DFT results

r2SCAN on HSE06 geometries predicts that the (Sc_Zr + Sc_Zr) complex in baddeleyite (zirconium oxide) (charge -1, spin 1/2, about C1 symmetry, nucleus: Zr with 7 O at 2.05 to 2.24 Å, 2.24 Å from the atom with the most spin) (remark: this charge is never the stable one; the isotropic part is numerically unsure by about 3 MHz; the isotropic part lacks core polarization; in a test radical the isotropic part was over 25% off the all-electron value) has an isotropic ⁹¹Zr hyperfine coupling a of 9.34 MHz.
DFT-HSE06 gives F on O's site next to F on O's site in HfZrO4 (space group Pc) (polar orthorhombic phase, Hf and Zr in alternate (001) planes, charge +1, spin 1/2, on the O site with 1 Hf and 2 Zr at a mean 2.11 Å and the O site with 2 Hf and 1 Zr at a mean 2.11 Å, about C1 symmetry, nucleus: Zr with 7 O at 2.06 to 2.26 Å, 3.42 Å from the atom with the most spin) (remark: hardly checked against measurements for such a metal; this charge is never the stable one; much of the isotropic part may be the PAW potential's error; the isotropic part is numerically unsure by about 3 MHz; the orbital term is left out, and may be large; the isotropic part lacks core polarization) an isotropic ⁹¹Zr hyperfine coupling a of -16.2 MHz.